DFT results

Task: estimate the r2SCAN shifted to the HSE06 gap with spin–orbit coupling result for KMgBi [P4/nmm].
Answer: static refractive index n(0) 3.08, clamped-ion dielectric permittivity ε(∞) 9.50, 589 nm refractive index 3.59, optical birefringence (λ → ∞) 0.176, birefringence at a wavelength of 589 nm 0.177 and direct absorption onset at α = 1 μm⁻¹ 0.69 eV

Q: What does DFT-r2SCAN give for BaAgF₅ [P1̄, no. 2]?
A: The elastic shear modulus is 11.8 GPa, the elastic modulus is 31.9 GPa, the transverse contraction ratio is 0.35, the mass per unit volume is 5.30 g/cm3, the bulk modulus B is 34.2 GPa and the universal anisotropy index A^U is 7.5.